Relaxed structures from a DFT study of Al on Si's site at the C core of the 90° Shockley partial in SiC (F-43m)

They can include metastable forms and reference structures, such as a clean host or a free molecule. Learned potentials proposed many of the starting structures, and made any amorphous part.

The defect in the dipole's cell (AlC288Si287, charge -1), relaxed in r2SCAN:
576
Lattice="15.0888 -15.1411 0.0158 16.9147 15.1411 -0.0209 0 0 12.3218" pbc="T T T"
Si 17.455 -12.287 0.013
C 12.053 -10.414 0.013
Si 13.834 -9.781 0.012
C 8.441 -7.873 0.014
C 13.823 -7.882 0.007
Si 15.607 -7.256 0.006
C 15.645 -5.364 0.005
C 20.925 -5.386 0.004
Si 22.697 -4.79 0.02
Si 6.601 -4.692 0.011
Si 17.432 -4.735 0.003
C 22.742 -2.91 0.019
C 27.847 -2.925 0.004
C 6.525 -2.801 0.006
C 17.537 -2.846 0
Si 2.875 -2.196 0.011
Si 14.034 -2.197 0.002
C 2.622 -0.308 0.03
C 14.293 -0.314 0.003
Si 0.815 0.32 0.004
Si 6.051 0.361 0.017
C 16.278 2.211 -0.003
C 27.265 2.163 0.006
Si 18.081 2.842 -0.006
Si 29.04 2.824 0
Si 12.825 2.899 -0.001
C 18.154 4.732 0
C 23.549 4.684 0.027
C 12.868 4.764 0.005
Si 25.352 5.338 0.004
Si 14.63 5.378 0.002
Si 19.952 5.354 0.005
C 9.34 7.24 -0.004
C 14.637 7.254 0.005
C 19.968 7.253 0.002
Si 11.105 7.853 0.018
Si 16.402 7.887 -0.001
Si 21.757 7.888 0.007
C 11.081 9.712 0.044
C 16.365 9.771 -0.006
C 21.732 9.79 -0.003
Si 12.829 10.356 0.004
Si 18.128 10.409 -0.007
C 18.034 12.296 -0.016
Si 14.467 12.906 -0.013
Si 10.914 0.501 0.138
Si 23.55 2.754 0.066
Si 24.509 -2.329 0.159
C 25.018 -0.517 0.563
C 26.519 -0.516 1.242
Si 8.814 0.506 1.166
C 9.411 -2.729 1.449
C 20.031 -10.368 1.53
Si 16.504 -9.774 1.548
C 11.131 -7.88 1.547
C 16.492 -7.885 1.546
C 21.776 -7.884 1.537
Si 12.93 -7.252 1.549
Si 18.261 -7.252 1.544
Si 23.546 -7.294 1.549
C 18.292 -5.37 1.543
C 7.55 -5.293 1.548
C 12.967 -5.349 1.547
Si 20.067 -4.755 1.544
Si 9.368 -4.659 1.508
Si 14.772 -4.729 1.546
C 20.148 -2.871 1.539
C 14.879 -2.836 1.547
Si 26.952 -2.311 1.543
Si 11.338 -2.15 1.526
Si 16.697 -2.204 1.539
C 22.167 -0.383 1.489
C 16.935 -0.318 1.526
Si 18.762 0.31 1.498
Si 30.18 0.3 1.529
C 3.261 2.228 1.534
C 13.648 2.22 1.54
C 18.961 2.199 1.527
C 8.449 2.319 1.466
Si 20.798 2.803 1.533
Si 4.981 2.903 1.517
Si 10.2 2.947 1.524
Si 15.426 2.85 1.54
C 15.496 4.736 1.542
C 20.847 4.709 1.542
C 26.238 4.686 1.532
C 10.22 4.795 1.538
Si 6.696 5.401 1.507
Si 11.99 5.382 1.543
Si 17.276 5.368 1.54
C 17.292 7.258 1.54
C 22.668 7.254 1.549
Si 13.748 7.876 1.547
Si 19.072 7.891 1.54
C 13.714 9.749 1.548
C 19.042 9.786 1.536
Si 15.464 10.395 1.535
Si 20.821 10.431 1.536
C 15.377 12.271 1.521
Si 17.11 12.931 1.522
C 16.905 14.82 1.51
C 13.049 -12.938 1.552
Si 14.806 -12.3 1.554
C 14.738 -10.406 1.55
Si 11.13 -9.801 1.556
Si 7.546 -7.228 1.559
C 23.541 -5.449 1.556
Si 25.291 -4.835 1.622
C 3.826 -2.813 1.556
Si 21.925 -2.273 1.551
Si 5.61 -2.143 1.569
C 5.339 -0.256 1.613
C 11.757 -0.298 1.589
Si 3.48 0.342 1.564
Si 13.501 0.329 1.558
Si 26.278 2.738 1.567
Si 22.658 5.327 1.568
C 11.989 7.243 1.555
C 25.254 -2.999 1.706
C 24.386 2.107 1.653
Si 23.929 0.227 1.857
C 9.093 -0.275 2.893
Al 27.399 0.265 2.938
Si 8.601 -2.102 3.022
C 29.368 -0.365 3.025
Si 21.343 0.268 3.017
Si 7.578 2.947 3.014
C 7.58 4.801 3.042
C 15.714 -12.929 3.091
Si 17.461 -12.289 3.094
C 12.059 -10.407 3.091
C 17.395 -10.403 3.088
Si 13.834 -9.779 3.089
Si 19.148 -9.762 3.081
C 8.442 -7.876 3.097
C 13.827 -7.881 3.087
C 19.132 -7.889 3.082
Si 15.609 -7.255 3.085
Si 20.896 -7.275 3.079
Si 10.237 -7.228 3.085
C 15.647 -5.364 3.084
C 20.904 -5.418 3.084
C 10.257 -5.298 3.071
Si 22.671 -4.845 3.09
Si 12.081 -4.702 3.087
Si 17.432 -4.735 3.082
Si 6.652 -4.635 3.094
C 22.676 -3.021 3.087
C 27.848 -2.89 3.097
C 12.165 -2.803 3.096
C 17.535 -2.848 3.08
C 6.647 -2.667 3.092
Si 2.866 -2.198 3.09
Si 14.025 -2.19 3.09
Si 19.327 -2.224 3.076
C 2.628 -0.307 3.088
C 14.296 -0.307 3.111
C 19.545 -0.336 3.056
Si 0.822 0.318 3.073
Si 10.865 0.348 3.091
Si 16.105 0.324 3.085
C 11.015 2.238 3.059
C 16.285 2.211 3.077
C 21.658 2.156 3.096
C 27.232 2.254 3.074
C 5.823 2.351 3.069
Si 18.088 2.84 3.072
Si 29.012 2.823 3.066
Si 12.79 2.855 3.075
C 12.847 4.735 3.082
C 18.16 4.734 3.077
C 23.547 4.682 3.128
Si 25.355 5.332 3.088
Si 9.343 5.4 3.073
Si 14.619 5.364 3.081
Si 19.959 5.357 3.082
C 14.63 7.244 3.084
C 9.339 7.252 3.081
C 19.978 7.264 3.08
Si 11.109 7.851 3.1
Si 16.397 7.883 3.08
Si 21.773 7.905 3.085
C 11.091 9.701 3.126
C 16.361 9.767 3.077
C 21.763 9.83 3.076
Si 12.826 10.373 3.091
Si 18.124 10.407 3.074
C 18.028 12.294 3.066
Si 14.478 12.924 3.058
Si 6.014 0.501 3.216
Si 23.542 2.751 3.187
Si 24.361 -2.346 3.264
C 23.847 -0.514 3.732
Si 8.106 0.511 4.25
C 22.305 -0.503 4.402
C 8.439 2.321 4.549
C 13.037 -12.94 4.625
Si 14.801 -12.305 4.629
C 14.735 -10.409 4.63
C 20.03 -10.364 4.63
Si 11.148 -9.778 4.63
Si 16.502 -9.776 4.628
C 11.141 -7.866 4.625
C 16.489 -7.887 4.626
C 21.778 -7.882 4.62
Si 18.259 -7.256 4.622
Si 23.548 -7.283 4.636
Si 7.544 -7.229 4.638
Si 12.936 -7.247 4.625
C 18.288 -5.376 4.623
C 23.544 -5.431 4.643
C 7.549 -5.297 4.634
C 12.973 -5.349 4.622
Si 20.062 -4.767 4.622
Si 9.365 -4.661 4.624
Si 14.776 -4.729 4.624
C 20.136 -2.894 4.62
C 3.809 -2.832 4.625
C 14.885 -2.84 4.623
C 9.403 -2.732 4.62
Si 21.91 -2.329 4.609
Si 26.957 -2.25 4.635
Si 16.699 -2.204 4.62
Si 5.575 -2.144 4.629
C 26.716 -0.403 4.608
C 16.938 -0.319 4.62
Si 3.418 0.334 4.648
Si 13.437 0.34 4.647
Si 18.742 0.314 4.601
Si 30.161 0.298 4.565
C 3.254 2.228 4.623
C 13.636 2.222 4.62
C 18.948 2.204 4.616
Si 15.424 2.847 4.616
Si 20.778 2.818 4.619
Si 26.346 2.819 4.628
Si 4.977 2.909 4.62
Si 10.194 2.902 4.598
C 15.494 4.734 4.62
C 20.84 4.72 4.627
C 26.274 4.73 4.632
C 10.216 4.767 4.608
Si 22.651 5.339 4.648
Si 6.698 5.4 4.593
Si 11.984 5.372 4.625
Si 17.276 5.365 4.618
C 11.988 7.235 4.636
C 17.29 7.254 4.62
C 22.665 7.261 4.63
Si 13.747 7.871 4.625
Si 19.071 7.886 4.62
C 13.716 9.743 4.625
C 19.038 9.779 4.614
Si 15.463 10.397 4.617
Si 20.815 10.422 4.614
C 15.375 12.276 4.607
Si 17.111 12.932 4.606
C 16.907 14.823 4.598
Si 25.302 -4.823 4.681
C 25.277 -2.978 4.738
Si 11.295 -2.152 4.651
C 5.165 -0.282 4.683
C 11.575 -0.268 4.694
C 24.56 2.142 4.743
Si 25.005 0.247 4.959
C 7.826 -0.283 5.961
Si 21.515 0.259 6.044
Si 8.319 -2.136 6.093
C 19.631 -0.339 6.1
C 29.365 -0.341 6.131
Si 27.559 0.255 6.081
C 21.69 2.158 6.137
C 5.874 2.256 6.145
Si 7.588 2.934 6.102
C 7.579 4.789 6.127
Si 9.345 5.387 6.147
C 18.034 12.296 6.149
Si 14.47 12.908 6.143
C 15.71 -12.927 6.173
Si 17.456 -12.286 6.174
C 12.054 -10.414 6.172
C 17.395 -10.398 6.169
Si 13.834 -9.781 6.17
Si 19.147 -9.744 6.163
C 8.441 -7.872 6.181
C 13.823 -7.882 6.168
C 19.137 -7.87 6.163
Si 15.607 -7.255 6.167
Si 20.907 -7.255 6.161
Si 10.241 -7.238 6.165
C 15.645 -5.363 6.166
C 20.928 -5.383 6.166
C 10.272 -5.324 6.152
Si 22.702 -4.786 6.181
Si 6.601 -4.692 6.173
Si 12.09 -4.714 6.162
Si 17.433 -4.735 6.163
C 22.753 -2.902 6.183
C 27.846 -2.92 6.17
C 6.525 -2.801 6.168
C 12.195 -2.822 6.161
C 17.538 -2.845 6.161
Si 2.875 -2.196 6.174
Si 14.034 -2.197 6.163
Si 19.338 -2.221 6.151
C 2.623 -0.308 6.198
C 14.293 -0.313 6.163
Si 0.816 0.32 6.17
Si 16.093 0.323 6.151
Si 6.051 0.361 6.178
C 16.278 2.211 6.158
C 27.266 2.161 6.169
C 11.072 2.346 6.153
Si 18.081 2.842 6.154
Si 23.55 2.754 6.223
Si 29.04 2.823 6.154
Si 12.825 2.899 6.16
C 18.154 4.733 6.161
C 23.549 4.686 6.19
C 12.868 4.764 6.165
Si 25.352 5.339 6.167
Si 14.63 5.379 6.162
Si 19.952 5.354 6.165
C 9.341 7.24 6.157
C 14.637 7.255 6.165
C 19.968 7.253 6.163
Si 11.105 7.853 6.178
Si 16.402 7.888 6.161
Si 21.757 7.888 6.168
C 11.082 9.712 6.206
C 16.365 9.771 6.158
C 21.732 9.791 6.158
Si 12.828 10.359 6.165
Si 18.128 10.409 6.155
Si 24.526 -2.322 6.33
Si 10.914 0.501 6.299
C 25.047 -0.502 6.787
Si 8.814 0.506 7.327
C 26.584 -0.49 7.495
C 9.411 -2.73 7.61
C 22.163 -0.382 7.647
C 8.449 2.319 7.626
C 13.053 -12.936 7.71
Si 14.812 -12.298 7.713
C 14.738 -10.406 7.711
C 20.031 -10.367 7.691
Si 11.13 -9.805 7.713
Si 16.504 -9.773 7.709
C 11.13 -7.884 7.709
C 16.491 -7.885 7.706
C 21.776 -7.883 7.698
Si 12.929 -7.254 7.709
Si 18.261 -7.252 7.704
Si 23.547 -7.294 7.71
Si 7.545 -7.227 7.721
C 12.966 -5.351 7.708
C 18.292 -5.37 7.704
C 23.543 -5.448 7.718
C 7.55 -5.292 7.71
Si 20.067 -4.754 7.705
Si 9.367 -4.659 7.67
Si 14.772 -4.73 7.707
C 20.148 -2.87 7.699
C 3.827 -2.813 7.718
C 14.878 -2.836 7.708
Si 21.924 -2.272 7.711
Si 26.966 -2.326 7.716
Si 11.338 -2.15 7.687
Si 16.696 -2.205 7.699
Si 5.61 -2.143 7.73
C 11.757 -0.298 7.75
C 16.935 -0.318 7.686
Si 3.482 0.343 7.728
Si 13.501 0.329 7.719
Si 18.761 0.31 7.657
Si 30.171 0.309 7.673
C 3.262 2.229 7.696
C 13.648 2.22 7.701
C 18.96 2.199 7.688
Si 26.271 2.727 7.71
Si 15.426 2.85 7.7
Si 20.797 2.803 7.693
Si 4.982 2.904 7.678
Si 10.2 2.947 7.685
C 15.496 4.736 7.702
C 20.847 4.709 7.703
C 26.242 4.671 7.702
C 10.22 4.794 7.698
Si 22.656 5.329 7.728
Si 6.697 5.401 7.668
Si 11.99 5.381 7.704
Si 17.276 5.367 7.701
C 11.99 7.242 7.716
C 17.292 7.257 7.702
C 22.667 7.255 7.711
Si 13.749 7.874 7.707
Si 19.072 7.89 7.701
C 13.715 9.747 7.709
C 19.042 9.786 7.698
Si 15.463 10.396 7.697
Si 20.821 10.431 7.697
C 15.372 12.279 7.687
Si 17.108 12.93 7.686
C 16.89 14.82 7.683
Si 25.294 -4.839 7.783
C 5.34 -0.256 7.776
C 24.381 2.11 7.818
C 25.264 -3 7.874
Si 23.913 0.232 8.034
C 9.093 -0.275 9.054
Si 27.394 0.264 9.121
C 17.395 -10.403 9.249
Si 13.832 -9.784 9.25
Si 19.149 -9.762 9.242
C 13.823 -7.887 9.248
C 19.132 -7.889 9.243
Si 15.607 -7.258 9.246
Si 20.895 -7.275 9.24
Si 10.236 -7.231 9.246
C 15.645 -5.366 9.245
C 20.903 -5.418 9.244
C 10.257 -5.3 9.232
Si 12.081 -4.704 9.248
Si 17.431 -4.736 9.243
C 22.674 -3.021 9.247
C 17.533 -2.849 9.24
Si 19.325 -2.224 9.236
Si 8.601 -2.102 9.182
C 19.543 -0.336 9.216
C 29.278 -0.337 9.176
Si 0.82 0.321 9.235
Si 16.105 0.323 9.246
Si 21.338 0.267 9.177
C 11.015 2.237 9.22
C 16.285 2.211 9.238
C 27.242 2.166 9.226
C 5.823 2.352 9.23
Si 18.088 2.84 9.233
Si 29.031 2.816 9.224
Si 7.578 2.947 9.175
Si 12.79 2.855 9.236
C 12.847 4.734 9.243
C 18.16 4.734 9.238
C 7.58 4.801 9.203
Si 25.353 5.329 9.248
Si 9.343 5.399 9.234
Si 14.62 5.363 9.242
Si 19.958 5.357 9.243
C 14.63 7.242 9.245
C 9.339 7.251 9.242
C 19.978 7.263 9.241
Si 16.397 7.882 9.241
Si 21.772 7.906 9.246
C 16.361 9.768 9.238
C 21.764 9.83 9.237
Si 18.124 10.406 9.235
C 18.027 12.294 9.227
Si 14.463 12.917 9.218
C 15.715 -12.927 9.252
Si 17.463 -12.288 9.255
C 12.05 -10.421 9.251
C 8.441 -7.88 9.258
Si 22.67 -4.846 9.251
Si 6.652 -4.634 9.255
C 27.848 -2.906 9.264
C 12.165 -2.804 9.257
C 6.647 -2.667 9.253
Si 2.867 -2.198 9.251
Si 14.024 -2.191 9.251
C 2.625 -0.307 9.25
C 14.296 -0.308 9.272
Si 10.865 0.347 9.252
C 21.657 2.156 9.256
Si 23.535 2.758 9.346
C 23.545 4.684 9.289
Si 11.109 7.847 9.262
C 11.092 9.696 9.288
Si 12.828 10.359 9.255
Si 24.358 -2.348 9.421
Si 6.016 0.502 9.377
C 23.833 -0.513 9.879
Si 8.107 0.511 10.411
C 22.299 -0.505 10.563
C 26.726 -0.379 10.696
Si 30.144 0.306 10.741
C 8.439 2.321 10.71
C 16.888 14.823 10.748
C 13.037 -12.939 10.787
Si 14.805 -12.304 10.791
C 14.733 -10.41 10.791
C 20.03 -10.364 10.791
Si 11.148 -9.783 10.793
Si 16.501 -9.776 10.789
C 11.14 -7.871 10.785
C 16.488 -7.888 10.787
C 21.778 -7.882 10.781
Si 18.258 -7.257 10.783
Si 23.547 -7.284 10.797
Si 7.543 -7.228 10.798
Si 12.935 -7.249 10.787
C 12.972 -5.351 10.783
C 18.286 -5.377 10.784
C 23.543 -5.431 10.803
C 7.549 -5.297 10.794
Si 20.06 -4.769 10.782
Si 25.302 -4.826 10.842
Si 9.364 -4.661 10.784
Si 14.775 -4.73 10.785
C 20.132 -2.895 10.779
C 3.809 -2.832 10.785
C 14.885 -2.841 10.784
C 9.403 -2.732 10.78
Si 21.904 -2.332 10.769
Si 26.959 -2.269 10.794
Si 11.295 -2.153 10.812
Si 16.698 -2.205 10.781
Si 5.575 -2.144 10.79
C 5.166 -0.282 10.842
C 16.938 -0.319 10.781
Si 3.421 0.335 10.807
Si 13.437 0.34 10.808
Si 18.742 0.314 10.763
C 3.255 2.229 10.784
C 13.636 2.221 10.781
C 18.948 2.204 10.777
Si 15.424 2.846 10.777
Si 20.777 2.818 10.782
Si 26.339 2.806 10.802
Si 4.978 2.909 10.781
Si 10.195 2.902 10.759
C 15.494 4.733 10.781
C 20.84 4.72 10.788
C 26.277 4.715 10.783
C 10.216 4.766 10.769
Si 22.649 5.341 10.81
Si 6.698 5.399 10.754
Si 11.984 5.37 10.786
Si 17.276 5.364 10.779
C 11.988 7.234 10.798
C 17.291 7.253 10.78
C 22.664 7.261 10.791
Si 13.749 7.867 10.787
Si 19.071 7.885 10.781
C 13.718 9.737 10.787
C 19.039 9.779 10.774
Si 15.462 10.396 10.777
Si 20.816 10.422 10.775
C 15.37 12.284 10.764
Si 17.109 12.931 10.765
C 25.275 -2.978 10.895
C 11.576 -0.268 10.855
C 24.554 2.141 10.898
Si 24.976 0.25 11.099
C 7.827 -0.283 12.121
Si 21.515 0.257 12.21
Si 27.545 0.257 12.246
C 15.709 -12.927 12.333
C 17.395 -10.398 12.33
Si 19.146 -9.744 12.324
C 19.136 -7.871 12.324
Si 20.905 -7.257 12.322
Si 10.241 -7.238 12.326
C 10.272 -5.324 12.312
Si 12.09 -4.714 12.323
C 12.195 -2.822 12.322
Si 19.337 -2.222 12.313
Si 8.319 -2.136 12.254
C 19.632 -0.34 12.262
C 29.353 -0.342 12.297
Si 16.093 0.323 12.312
C 21.69 2.157 12.298
C 5.874 2.256 12.306
C 11.072 2.346 12.314
Si 7.588 2.934 12.263
C 7.579 4.789 12.288
Si 9.345 5.387 12.308
